Calculated properties

Re4S5Se3 (space group P3m1) | PET-MAD-S 1.6 (machine-learned potential) (remark: doubtful: it includes the strain energy of another functional's geometry) | E_f: -0.24 eV/atom
HfSnS4, 2D sheet, uniaxial strain of +4.5% parallel to the shortest primitive vector | PET-MAD-S 1.6 (machine-learned potential) | strain-induced change in total energy: 16.43 meV per atom | uniaxial membrane stress (negative in compression): 2.924 N/m
TiN (space group Fm-3m), on the lattice of HfN | DFT-PBE | N(E) within ~0.2 eV of EF: 0.546 states/eV per atom | avg. Fermi velocity vF: 5.774 10⁵ m/s
Ni2PClBr2, 2D sheet, +1.5% in-plane uniaxial strain perpendicular to the shortest lattice vector | DFT-PBEsol | N(E) within ~0.2 eV of EF: 0.408 states/eV per atom | spin polarization ratio near the Fermi energy: 1.64 % | largest local magnetic moment (spin contribution): 0.753 Bohr magnetons | uniaxial membrane stress (negative in compression): 0.846 N/m
Pt3Ni5Si4 (space group P3m1) | DFT-r2SCAN | theoretical band gap: 0.00 eV
CsBa2 (space group P63/mmc) | DFT-r2SCAN | N(E) within ~0.4 eV of EF: 1.420 states/eV per atom
CuNiMn4O8 (space group F-43m) | DFT-PBEsol | calculated density: 5.789 g cm⁻³ | mean distance to the closest neighbouring atom: 1.933 angstrom | cell parameter a: 8.140 angstrom | average Ni-site bond length (4 nearest neighbors): 1.918 angstrom
CaTiB4C4 (space group P4/m), biaxially strained by -3% in the (001) plane, cell otherwise fixed | DFT-PBEsol | mean distance to the closest neighbouring atom: 1.669 angstrom | smallest first-neighbour distance of carbon: 1.458 angstrom | longest C bond length in the first coordination shell: 1.570 angstrom
β-quartz silicon dioxide | Tersoff (force field) | relative energy vs. the P213 polymorph: -21.14 meV per atom
Bi3SbSe6, sheet | DFT-PBEsol | theoretical band gap: 0.67 eV
3C-silicon carbide (space group F-43m) | DFT-PBE | E − E(P63mc, form 1): 0.50 meV per atom
Cu2GaAlO4 (space group P-3m1) | r2SCAN+rVV10 | Hill shear modulus: 76.55 GPa | Young's modulus (Voigt–Reuss–Hill average): 201.9 GPa | second-order elastic constant C11: 292.3 GPa | second-order elastic constant C12: 89.58 GPa | second-order elastic constant C13: 103.5 GPa
Bi2Se (space group P-3m1), +3.6% strain along [11-20], no Poisson relaxation | GFN1-xTB (tight binding) (remark: doubtful: it relaxed to a cell whose proportions differ from the given one's by over 8%) | strain-induced change in total energy: -8.066 meV per atom | uniaxial stress (tension positive): 0.894 GPa
zirconium diselenide (space group P2_1/c) | PET-OMat-S+D3(BJ) (machine-learned potential) | relative energy vs. the Pca21 polymorph: -31.47 meV per atom
InGaSc2N4 (space group P-42m), lattice parameters set to InGaAl2N4 values | DFT-PBE | theoretical direct gap Eg,dir: 2.400 eV
Ta2Mo2O11 (space group R-3m) | MACE-MPA-0+D3(BJ) (machine-learned potential) (remark: without LO-TO splitting) | highest-frequency Γ mode without LO–TO splitting: 1007 1/cm